First-principles data

Task: estimate the HSE06 result for a 2D sheet of As1 Br1 Sn2 (space group No. 31) (2 ML).
Answer: electron affinity 4.6 eV

Q: What does RPBE give for neutral antisite Ru on the Sb sublattice (Ru_Sb) in half-Heusler TaRuSb (relative to the pure elements, supercell of 24 atoms) (remark: doubtful: it includes the strain energy of another functional's geometry)?
A: The formation energy is 3.5 eV.

Q: What does PBE give for Cr1 Mo1 N4 W2 (010) (space group No. 8) (7.1 Å thick layer) (remark: doubtful)?
A: The work function is 4.2 eV.

Q: What does SevenNet-0 (machine-learned potential) give for C4 Hf2 N1 Nb1 Ti2 (space group No. 44)?
A: The shear modulus (Hill average) is 136.4 GPa, the Young's modulus (Hill average) is 348.5 GPa, the highest zone-centre vibration of the computed cell is 659.0 cm⁻¹, the energy of mixing from Hf2Ti2NbN5 and Hf2Ti2NbC5 in the Imm2 structure is -35.92 meV/atom, the Poisson's ratio (Hill average) is 0.277 and the longitudinal speed of sound in a polycrystal is 7.042 km/s.